formula & space group & case & theory & result \\
\hline
hexagonal aluminum nitride & P63mc & wurtzite, [2-1-10] tension at a fixed hydrostatic pressure of 4 GPa, other stress components relaxed, stress and strain relative to the hydrostatic state & r²SCAN & ε_trans (⊥ load, ⊥ [0001]) at ε_axial = +15% -5.5 %; ε_trans (⊥ load, ⊥ [0001]) at ε_axial = +16.2% -5.8 % \\
cubic indium phosphide & F-43m & under uniaxial compression along [110], all other stress components relaxed & r²SCAN & lateral strain normal to both the load axis and [001] at 12% axial compression 0.4 % \\